Ta₅W₂CN₆ [No. 156], titanium incorporated on the tungsten sublattice (Ti_W) (site 2 of 2), x_Ti = 16.7% by r2SCAN+SOC → DOS within ~0.4 eV of E_F 0.244 states/eV per atom
CuGe3As4 [Pmn21], Ga substituting for As (site 1 of 3), 1 in 16 by vdW-DF2 → DOS within ~0.4 eV of E_F 0.303 states/eV per atom
ZrNi2Si2 [I4/mmm], Mo substituting for Zr, 1 in 5 by r²SCAN → DOS within ~0.4 eV of E_F 0.553 states/eV per atom
HfTi4Al2C3 [R3m] by r²SCAN → DOS within ~0.4 eV of E_F 0.319 states/eV per atom